{"compound": "RbAuC2", "space_group": "P4/mmm, tetragonal", "method": "DFT-r2SCAN", "strong-absorption onset (α = 10 μm⁻¹) [eV]": 2.475, "refractive index at a wavelength of 193 nm": 1.377, "k (193 nm)": 0.497}
{"compound": "B2AsP", "space_group": "P-4m2, tetragonal", "system": "2 + 2 superlattice", "method": "DFT-r2SCAN", "strong-absorption onset (α = 10 μm⁻¹) [eV]": 3.594, "optical reflectivity at a wavelength of 589 nm [%]": 27.37, "refractive index at a wavelength of 589 nm": 3.195, "k (589 nm)": 0.005, "refractive index at a wavelength of 193 nm": 3.095, "k (193 nm)": 4.040}